formula & space group & system & theory & remark & result \\
\hline
beta-N4Si3 & - & In(Si) center, defects of charge -1 at 1×10²⁰ cm⁻³, 300 K, single-mode relaxation time approximation, no scattering by free electrons or holes & HSE06 (partly with r²SCAN force constants) + T-matrix and Boltzmann transport & the same calculation in r2SCAN missed its lab check on dopants that give free carriers; the defect's scattering is probably a little low; may not be converged in the phonon mesh; this method makes the pure crystal's conductivity far too high & phonon frequency (below which 50% of the heat is carried) 3.1 THz; phonon mean free path (below which 50% of the heat is carried) 73 nm \\
low-density amorphous structure of InGaZnO4 at 5.53 grams per cubic centimetre & - & O atom (bonded to 3 In; 3.74 Å from the defect) at interstitial H (charge -1; as a hydroxyl; nearest metals Zn at 2.3 Å, In at 2.5 Å, In at 2.6 Å, In at 3.0 Å and Ga at 3.5 Å) & HSE06 on r²SCAN geometries & such values missed their lab check; a learned potential made the glass; metals trap two of the electrons, and in HSE06 such forms are almost never as stable as charge +1; includes a lasting rearrangement of the glass & quadrupole coupling C_Q of ¹⁷O 4.89 MHz \\
F-substituted β-Ga2O3 (C2/m, F on O sites, F/(F+O) = 2.78 at.%, 1.6×10²¹ cm⁻³) & - & uncharged dopants in a regular array, each next to 3 gallium atoms (1 in tetrahedral positions), r2SCAN lattice as before doping, mirror-only site symmetry, SOC ignored & TASK on r²SCAN geometries & not checked against measurements; another form is close in energy, and other methods may prefer it & dopant scattering potential for electrons (rms matrix element times cell volume, between states 0.67 Å⁻¹ apart and 1.21 eV from the band edge) 46 eV Å³ \\
monoclinic HfO2 & P21/c & interstitial Sn diffusion, path: the lowest for long-range travel along one line, charge 0 & HSE & not checked against measurements & migration barrier 2.08 eV; migration volume (positive if pressure raises the barrier) 8.2 Å³; slope of the migration barrier with tensile biaxial strain in the (001) plane -155 meV/%; slope of the migration barrier with tensile strain under uniaxial stress along [100] -46 meV/% \\
CH3CHCH2 on the mixed aluminum/cobalt-terminated CoAl (110) surface & - & - & rev-vdW-DF2 & - & shortest bond from adsorbate C to surface Co 2.04 Å; shortest bond from adsorbate C to surface Al 2.31 Å; shortest bond from adsorbate H to surface Co 1.74 Å; longest C-H bond length within the adsorbate 1.17 Å; longest C-C bond length within the adsorbate 1.51 Å \\
ZnMe2 adsorbed on bare wurtzite ZnO(10-10) & - & coverage 0.75 per nm², reacted: split into ZnCH3 (on O) and CH3 (on Zn), 1 Zn-C bond opened & RPBE-D3//r²SCAN+rVV10 & not checked against measurements; other products may be lower & reactive adsorption energy from the gas (negative if exothermic) -1.34 eV \\
GaAs & F-43m & in compression along [111], other stresses relaxed & r²SCAN & - & transverse strain (perpendicular to the load and to [1-10], at 12% compressive strain) 2.9 %; transverse strain (perpendicular to the load and to [1-10], at 14% compressive strain) 3.7 %; transverse strain (perpendicular to the load and to [1-10], at 16% compressive strain) 4.4 %; transverse strain (perpendicular to the load and to [1-10], at 18% compressive strain) 5.2 % \\
a stack of MoSe2, WSe2 and WSe2 (bottom to top) in AbA CaC AbA stacking & - & sites lettered from the bottom, anions in capitals, strained to a common lattice & HSE06-D3(BJ) on r²SCAN+rVV10 geometries & not checked against measurements & electrostatic potential step (vacuum above minus below) 29.6 mV; out-of-plane 2D polarization (positive upward) 0.262 pC/m \\
bare W(110) surface & - & reaction Ru(EtCp)2 → Ru(EtCp)* + EtCp* (Ru(EtCp)2 = bis(ethylcyclopentadienyl)ruthenium) at a full inhibitor layer of pyridine (bound by pyridine → C5H4N* + ½ H2; 4.7 per nm²), less one molecule per cell,, 1.48 nm² supercell & optB88-vdW//r²SCAN+rVV10 & not checked against measurements; a product has no bond to the surface, and might desorb; the inhibitors move aside, over an unknown barrier & reaction energy (from the separated reactants to the adsorbed products) -0.12 eV \\
gas-phase Rh(CO)⁺ production via e⁻ + Rh(CO)(N2) → Rh(CO)⁺ + N2 + 2e⁻ & - & - & CCSD(T)//ωB97X-D3(BJ) & not checked against measurements; some of this molecule's thresholds have a large triples correction & thermochemical threshold energy at 0 K 8.70 eV \\
gas-phase dissociative ionization e⁻ + Si(vinyl) → Si⁺ + C2H3 + 2 e⁻ & - & - & r²SCAN-D4//ωB97X-D3(BJ) & not checked against measurements & thermochemical threshold energy at 0 K 11.66 eV \\
Al5Mo & R-3c & Al(i) center, (Al-Al)_Al split interstitial, lowest-energy form found & r²SCAN + dilute-defect thermodynamics & not checked against measurements & effective (Arrhenius) formation energy at 300 °C (stoichiometric crystal) 4.65 eV; effective (Arrhenius) formation energy at 300 °C (0.2 at.% excess Al) 4.49 eV; effective (Arrhenius) formation energy at 300 °C (0.2 at.% excess Mo) 5.04 eV \\
ordered Ga0.125Al0.875N & Cm & S(N) center, ordered alloy, Wyckoff position 4b, coordinated by 4 Al at an average distance of 1.89 Å & DD-RSH-CAM & - & distance from the S atom to its nearest neighbour, Al (charge +1) 2.21 Å; displacement of the S atom from the lattice site (charge +1) 0.04 Å; distance from the S atom to its nearest neighbour, Al (charge 0) 2.22 Å; displacement of the S atom from the lattice site (charge 0) 0.09 Å \\
SiBr4 on bare TiO2 anatase (101) & - & not dissociated, surface concentration 0.86E14 cm-2 & r²SCAN+rVV10 in VASP & not checked against measurements; at best metastable, as a reacted form is lower in r2SCAN+rVV10 & adsorption energy (negative if bound) -1.09 eV \\
rupture of the Si–N bond of Si(NH2)3-NHSiH3 (a model cluster for silicon nitride) by a water molecule with the aid of ethane-1,2-diamine in aqueous solution & - & 3 added explicit waters, c(etchant) = 1 mol/L, along the associative path & LC-ωPBE-D3(BJ)/SMD//B3LYP-D4 & this method missed its lab check & Gibbs energy of the third intermediate relative to the separated reactants (adduct, 25 °C) -4.7 kJ/mol; Gibbs energy of the fourth transition state relative to the separated reactants (H transfer, 25 °C) 55.6 kJ/mol; Gibbs energy of the fourth intermediate relative to the separated reactants (adduct, 25 °C) 46.8 kJ/mol; Gibbs energy of the fifth intermediate relative to the separated reactants (adduct, 25 °C) 23.2 kJ/mol; Gibbs energy of the sixth transition state relative to the separated reactants (Si-N breaks, 25 °C) 37.3 kJ/mol; Gibbs energy of the product complex relative to the separated reactants (25 °C) -12.0 kJ/mol \\
La on Hf's site in a stack of amorphous HfO2 between TiN(001) electrodes with 5.2 more O per nm² & - & 9.5 Å from the electrode's outer plane at interface 2, in the amorphous HfO2, at a site bonded to 7 O, 8.6×10¹³ per cm² & LAK & one site in one model & charge state at the electrode's Fermi level -1 e; number of Bader electrons that the electrode gains from the defect -0.33; Bader charge of the La atom 2.19 e \\
pristine AlN (10-10) facet & - & surface Al atom (bonded to 3 N, and to F of the adsorbate; 0.1 Å above the adsorbate-free surface's top heavy atom; Al-N 1.88 to 1.95 Å, Al-adsorbate F 1.66 Å; one of 2 alike) beside reacted WF6 (split into F4W (on Al and N) and 2 × F (on Al)), coverage 1.08 × 10¹⁴ cm⁻² & r²SCAN ΔSCF on r²SCAN+rVV10 geometries & its lab check passed, but had no case like this; other products may be lower & core-level Al 2p3/2 binding-energy shift (relative to the substrate's own line) 0.60 eV; initial-state part of the Al 2p3/2 shift (relative to the substrate's own line) 0.13 eV; final-state (screening) part of the Al 2p3/2 shift (relative to the substrate's own line) 0.47 eV \\
gaseous Ru(iPrCp) & - & name: (isopropylcyclopentadienyl)ruthenium & ωB97M-V//ωB97X-D3(BJ) & not checked against measurements & adiabatic ionization energy 5.49 eV; vertical electron affinity 0.32 eV \\
reorganized amorphous SiO2 surface with fluorine after HF adsorption to a coverage of 5.5 nm⁻² & - & 1.45 nm² surface cell & r²SCAN+rVV10 & a rebuilt layer, which a real surface needn't reach; one patch of a glass that a learned potential made & mean Bader charge before the modification (surface Si bonded to 1 F of the added atoms) 3.37 e; mean Bader charge after the modification (surface Si bonded to 1 F of the added atoms) 3.38 e; mean length of the intact back bonds to O before the modification (surface Si bonded to 1 F of the added atoms) 1.612 Å; mean length of the intact back bonds to O after the modification (surface Si bonded to 1 F of the added atoms) 1.599 Å \\
S_Ni substitutional defect at the NiAl(110)/Ru(0001) coincidence-lattice interface & - & solute coverage 1 atom per 0.93 nm², 8:15 coincidence cell, 30° rotation, Ru strained -0.2% and -2.2% & GGA-PBEsol & the same calculation in r2SCAN missed its lab check; an idealized interface, with no sites tried inside the Ru; the conductor would break within itself first & Rice-Wang change in the work of separation per solute atom (negative if embrittling) (solute on the Ru fracture surface) -1.95 eV \\
rocksalt-structured GaN with substitutional In at a cation fraction of 41.7% & - & zero pressure, one Ga28In20N48 SQS & r²SCAN+rVV10 & - & effective coordination number of Ga 4.7; mean bond length of Ga 2.062 Å; effective coordination number of In 5.8; mean bond length of In 2.286 Å; effective coordination number of N 4.8; mean bond length of N 2.136 Å \\
wurtzite GaN & P63mc & Si on Ga's site, charge +1, C3v symmetry, local vibrational mode: the highest of 5, 2-fold degenerate & r²SCAN & may lie within the host's longitudinal optical band & isotope shift of the harmonic wavenumber (³⁰Si in place of ²⁸Si at the defect's Si) -6.8 cm-1 \\
amorphous Ga-Zn oxide (Ga:Zn = 5:1) & - & O atom (neighbours Ga at 1.93 Å (which has 5 O), Ga at 1.93 Å (4 O), Ga at 2.00 Å (5 O); 2.69 Å from the defect) at an O vacancy holding one H (charge +1; as H on metal; the missing O was bonded to 3 Ga; nearest metals Ga at 1.8 Å, Ga at 2.2 Å, Ga at 2.4 Å, Ga at 3.3 Å and Ga at 3.5 Å) & HSE06 on r²SCAN geometries & such values missed their lab check; a learned potential made the glass & quadrupole coupling C_Q of ¹⁷O 5.23 MHz; field-gradient asymmetry η 0.31 \\
Cl-terminated Si(100)-(2×1) (one Cl per dimer atom) & - & etch step (*Si)2(*SiCl)SiCl + H2O(g) → (*Si)2(*SiCl)Si(OH) + HCl(g) (H2O replacing Cl), 1.18 nm² surface cell & r²SCAN+rVV10 & - & zero-point correction to the activation barrier (from the adsorbed state) -0.01 eV; zero-point correction to the transition-state energy (relative to the separated reactants) 0.06 eV; zero-point correction to the adsorption energy before reaction 0.07 eV; zero-point correction to the reaction energy (from the separated reactants to the separated products) -0.07 eV \\
the gas-phase dissociative ionization e⁻ + CFClI2 → CFI2⁺ + Cl + 2 e⁻ & - & - & r²SCAN-D4//ωB97X-D3(BJ) & - & thermochemical threshold energy at 0 K 10.63 eV \\
amorphous MgSiO3 & - & reaction Si-O + H2O → Si-OH + H-O of one molecule with one Si-O bond, at one 1.62 Å bond picked as typical, with the attacked Si bonded to 4 O, and the leaving O to 2 Si at an angle of 122° to the bond & r²SCAN on r²SCAN+rVV10 geometries & barely checked against measurements; a learned potential made the glass; other bonds change too; probably about 0.2 eV too low, to judge by coupled cluster on molecules; the search is unsure in glasses with a metal; the highest of 2 saddles; includes the molecule's move from another atom, where it may react more easily; the attacked bond doesn't fully break & activation barrier (from the molecule's lowest state beside the bond) 1.71 eV \\
amorphous In-Ga-Zn-O (In:Ga:Zn = 3:1:2) & - & O atom (bonded to 3 In and 1 Zn; 3.86 Å from the defect) at interstitial H (charge -1; as a hydroxyl; nearest metals Zn at 2.2 Å, In at 2.4 Å, In at 2.6 Å, In at 2.7 Å and Ga at 3.0 Å) & r²SCAN & not checked against measurements; a learned potential made the glass; metals trap two of the electrons, and in HSE06 such forms are almost never as stable as charge +1; without the cell's charged background, about 0.2 eV higher per unit of positive charge; with the core hole its sign may differ & initial-state O 1s binding-energy shift (relative to its element's mean in the defect-free film) 0.04 eV; initial-state O 1s binding-energy shift (relative to the same atom without the defect) -0.08 eV \\
wurtzite Al0.67Sc0.33N co-doped with 2.08% C and 2.08% O on the anion sublattice & - & zero stress, single Al32Sc16CN46O SQS, monodomain state & DFT-LDA & not checked against measurements & elastic constant C11 310 GPa; elastic constant C12 161 GPa; elastic constant C13 139 GPa; elastic constant C33 188 GPa; elastic constant C44 103 GPa \\
Zr substituting for Al at the Σ9 (221)[1-10] symmetric tilt grain boundary in CsCl-type NiAl & - & substituting for Al 2.3 Å from the boundary plane, one solute atom per 0.74 nm² & r²SCAN & not checked against measurements & segregation energy from a substitutional site in bulk NiAl (negative if bound) -0.54 eV \\
aqueous B(OH)2-NHSiH3 + HF reaction (B–N cleavage, SiBN cluster model) & - & 3 added explicit waters, c(etchant) = 1 mol/L, along the associative path & DLPNO-CCSD(T)/CBS//B3LYP-D4 plus ωB97M-V/SMD solvation & this method missed its lab check & Gibbs energy barrier at 25 °C (largest rise from the reactants or any minimum reached first) 82.3 kJ/mol; log10 of the Eyring rate per bond in s⁻¹ (25 °C, 1 mol/L of etchant) -1.6 \\
monoclinic O2Zr & P21/c & Pd(Zr) center, most stable configuration of each charge state & r²SCAN & not checked against measurements & relaxation volume (charge -2, Fermi level at the valence band top) 4.6 Å³; relaxation volume (charge -2, Fermi level at the conduction band bottom) 4.3 Å³; slope of the formation energy with tensile biaxial strain in the (001) plane (charge -2, Fermi level at the valence band top) -180 meV/%; slope of the formation energy with tensile strain under uniaxial stress along [100] (charge -2, Fermi level at the valence band top) -68 meV/% \\
intermediate in the aqueous cleavage of the Si-O bond of Si(OSiH3)2(CH3)-OSiH3 (a cluster model of a low-k organosilicate) by HF2⁻ with NH4⁺ & - & 3 further explicit waters, etchant at 1 mol/L, its parts already together, associative path; at this point: adduct & ωB97M-V/SMD//B3LYP-D4 & - & Si-O Wiberg bond order (bond to the leaving group) 0.65; intrinsic atomic orbital charge on the central Si 1.80 e; intrinsic atomic orbital charge on the leaving O -0.99 e; Si-F Wiberg bond order (new bond) 0.44 \\